Computed values

Q: What does revPBE give for cubic perovskite BaTiO3 (+2% uniaxial deformation along [001])?
A: The average electron effective mass is 0.59 m₀.
Measurements on BaTiO3 (P4mm) find an electron mass of 6.5 m_e (n-type).